Calculated properties

## CaSe2 (Pa-3)
HSE06 hybrid DFT results
calculated bandgap energy: 3.10 eV

## Bi4CoRh3Te4 (R3)
r2SCAN+rVV10 results
calculated bandgap energy: 0.20 eV

## GeSiAs2 (R3m)
TASK results
calculated bandgap energy: 0.79 eV

## monoclinic BONH2 (P21/c, No. 14)
HSE06+D3 results
calculated bandgap energy: 5.99 eV

## orthorhombic K2ZnSn (Cmcm, No. 63)
HSE06 hybrid DFT results
calculated bandgap energy: 0.57 eV

## Rb2Si2O5 (P42/nmc)
HSE06 hybrid DFT results
calculated bandgap energy: 6.23 eV

## tetragonal CuCd2GaTe4 (I-42m, No. 121)
HSE06+D3 results
calculated bandgap energy: 1.51 eV

## orthorhombic CdZnP4 (Pna21, No. 33)
HSEsol results
calculated bandgap energy: 1.92 eV

## Os3GaAlSi3 (P-1)
HSE06 hybrid DFT results
calculated bandgap energy: 1.16 eV

## rhombohedral Ga2Cr3O12 (R-3, No. 148)
HSE06 hybrid DFT results
calculated bandgap energy: 3.62 eV

## hexagonal Rh3PbGe2 (P-62m, No. 189)
r2SCAN meta-GGA results
calculated bandgap energy: 0.00 eV

## hexagonal magnesium oxide (P63/mmc, No. 194)
r2SCAN meta-GGA results
calculated bandgap energy: 5.35 eV
experiment: MgO (rock-salt, Fm-3m): band gap = 7.8 eV (approximate)

## orthorhombic SiC3 (Pnma, No. 62)
r2SCAN meta-GGA results
calculated bandgap energy: 1.31 eV

## orthorhombic RaSiO3 (P212121, No. 19)
DD-r2SCANH with spin-orbit coupling results
calculated bandgap energy: 7.61 eV

## WSi2N4 (P63/mmc)
DD-RSH-CAM with spin-orbit coupling results
calculated bandgap energy: 2.90 eV

## orthorhombic Ga2Ge2S7 (Imm2, No. 44)
r2SCAN+rVV10 results
calculated bandgap energy: 1.62 eV

## monoclinic LiHgTiNbO6 (Pc, No. 7)
HSE06 hybrid DFT results
calculated bandgap energy: 3.49 eV

## Li3La5Ti6Nb2O26 (P2)
r2SCAN meta-GGA results
calculated bandgap energy: 2.53 eV

## LiLuTi2O6 (R3)
HSE06 hybrid DFT results
calculated bandgap energy: 5.34 eV

## orthorhombic Cs3CuSiTe4 (P212121, No. 19)
HSE06 hybrid DFT results
calculated bandgap energy: 2.18 eV

## hexagonal WMo3Se8 (P-6m2, No. 187)
HSE06+D3 results
calculated bandgap energy: 1.12 eV

## Sr3AuSn3 (C2/m)
r2SCAN meta-GGA results
calculated bandgap energy: 0.00 eV

## CsCl-type silver chloride
HSE06 hybrid DFT results
calculated bandgap energy: 2.02 eV
experiment: AgCl (NaCl structure, Fm-3m): band gap = 3.25 eV (indirect, at low temperature)

## rhombohedral barium hexafluorogermanate (R-3m, No. 166)
r2SCAN+rVV10 results
calculated bandgap energy: 7.00 eV

## rhombohedral Ca7Sn2Bi2 (R-3m, No. 166)
r2SCAN meta-GGA results
calculated bandgap energy: 1.00 eV

## triclinic Cs3RbTe3S3 (P1, No. 1)
DD-RSH-CAM with spin-orbit coupling results
calculated bandgap energy: 2.27 eV

## Cu16O7 (I-43m)
HSE06 hybrid DFT results
calculated bandgap energy: 2.25 eV

## monoclinic SnC2NH8I3 (Pm, No. 6)
HSE06 hybrid DFT results
calculated bandgap energy: 1.38 eV

## monoclinic Sb2OSeS (P21/m, No. 11)
HSE06+D3 results
calculated bandgap energy: 0.00 eV

## orthorhombic SmNiZn2 (Cmcm, No. 63)
r2SCAN meta-GGA results
remark: 4f levels left out
calculated bandgap energy: 0.00 eV

## HT-LCO
r2SCAN meta-GGA results
calculated bandgap energy: 1.91 eV

## orthorhombic ScAl2N3 (Cmc21, No. 36)
an optimally tuned hybrid results
calculated bandgap energy: 4.72 eV